formula	space group	system	theory	remark	substitution energy [eV]
BaAuCu	P-6m2	Zn substituting for Au, 1 in 8	DFT-LDA	doubtful: it includes the strain energy of another functional's geometry	1.02
hexagonal KRb2As	P6_3/mmc, no. 194	point defect Si_As, substituted fraction x = 1/8	HSE06 hybrid DFT	doubtful: it includes the strain energy of another functional's geometry	3.07
NiAs-type PtSn	P63/mmc	Y substituting for Pt, 1 in 16	r2SCAN meta-GGA	doubtful	1.39
triclinic Sn3Ti2Se10	P-1, no. 2	point defect Bi_Se (site 2 of 5), substituted fraction x = 1/20	r2SCAN+D3(BJ)	-	0.90
cubic Ag3AsO4	P-43n, no. 218	point defect Zn_Ag, substituted fraction x = 1/12	DFT-LDA	doubtful: it includes the strain energy of another functional's geometry	-2.04
orthorhombic Ti3TaC4	Cmmm, no. 65	point defect Hf_Ti (site 1 of 2), substituted fraction x = 1/12	HSE06 hybrid DFT	doubtful: it includes the strain energy of another functional's geometry	0.37
KGeTe3	P-1	Rb-for-K substitution, 1 of 6 replaced	rev-vdW-DF2	doubtful: it includes the strain energy of another functional's geometry	-0.05
hexagonal Zn3Pt2La	P6/mmm, no. 191	point defect Ni_Zn, substituted fraction x = 1/18	HSE06 hybrid DFT	doubtful	0.40
MAX-phase GaNb2C	-	point defect S_C, substituted fraction x = 1/8	TM	doubtful: it includes the strain energy of another functional's geometry	1.51
Heusler GaMnCo2	-	point defect W_Mn, substituted fraction x = 1/8	DFT-LDA	doubtful: it includes the strain energy of another functional's geometry	0.11
tetragonal RhIrNb2	P4/mmm, no. 123	point defect Hf_Nb, substituted fraction x = 1/16	r2SCAN meta-GGA	-	-0.58
tetragonal GaMnGe	P4/nmm, no. 129	point defect Al_Ge, substituted fraction x = 1/8	DFT (PBEsol)	-	-0.15